Rb10Se4S (space group #87) / r²SCAN+rVV10 / ⟨q_Bader⟩(Rb) 0.76 e / ⟨q_Bader⟩(Se) -1.52 e / ⟨q_Bader⟩(S) -1.54 e
NbFeAl2 (space group #123) / DFT (r2SCAN) / ⟨q_Bader⟩(Nb) 0.08 e / ⟨q_Bader⟩(Fe) -2.32 e / ⟨q_Bader⟩(Al) 1.12 e
Na3MnAs2 (space group Ibam) / DFT (r2SCAN) / ⟨q_Bader⟩(Na) 0.81 e / ⟨q_Bader⟩(Mn) 0.78 e / ⟨q_Bader⟩(As) -1.60 e
LaNiRhP2 (space group P4/nmm) / DFT (r2SCAN) / ⟨q_Bader⟩(La) 1.57 e / ⟨q_Bader⟩(Ni) -0.07 e / ⟨q_Bader⟩(Rh) -0.29 e / ⟨q_Bader⟩(P) -0.61 e
LiAgRhF5 (space group #15) / DFT (r2SCAN) / ⟨q_Bader⟩(Li) 0.91 e / ⟨q_Bader⟩(Ag) 0.82 e / ⟨q_Bader⟩(Rh) 1.68 e / ⟨q_Bader⟩(F) -0.68 e
Ho8CoIn3 (space group #186) / DFT (r2SCAN) / ⟨q_Bader⟩(Ho) 1.14 e / ⟨q_Bader⟩(Co) -2.64 e / ⟨q_Bader⟩(In) -2.17 e
Ta4Cr3Mn (space group #123) / DFT (r2SCAN) / ⟨q_Bader⟩(Ta) 0.41 e / ⟨q_Bader⟩(Cr) -0.30 e / ⟨q_Bader⟩(Mn) -0.74 e
Y2Pt4GaSn3 (space group #115) / DFT (r2SCAN) / ⟨q_Bader⟩(Y) 1.81 e / ⟨q_Bader⟩(Pt) -1.39 e / ⟨q_Bader⟩(Ga) 0.44 e / ⟨q_Bader⟩(Sn) 0.50 e